Calculated properties

According to GGA-PBEsol, the magnesium zinc vanadium oxide MgZnV2O6 (Amm2) (magnetic moments in a 120° spiral) has a largest spin moment on one atom of 0.998 μB and an energy relative to the parallel start of -0.770 meV per V atom. At the HISS level, Ca2V3O8 (C2/m) (+1.5% biaxial strain in the (001) plane, other dimensions held) shows a largest spin moment on one atom of 0.855 μB. According to optB86b-vdW, Cu2MnSiSe4 (I-42m) has a largest spin moment on one atom of 4.109 μB. At the PBEsol+SOC level, the magnesium manganese telluride MgMn5Te6 (P3m1) shows a largest spin moment on one atom of 4.346 μB and a largest orbital moment on one atom, in size of 0.021 μB. According to OFR2, the rubidium chromium selenide RbCrSe2 (R-3m) has a largest spin moment on one atom of 3.068 μB. According to WC, intermetallic Sc5MnPd4 (P4/mmm) (FM state) (remark: doubtful) has a largest spin moment on one atom of 1.326 μB. According to r²SCAN, the barium iron gallium oxide Ba2FeGaO5 (Ima2) has a largest spin moment on one atom of 4.010 μB. At the HSEsol level, the potassium nickel gallium fluoride KNiGaF6 (P312) (uud state) shows a largest spin moment on one atom of 1.780 μB.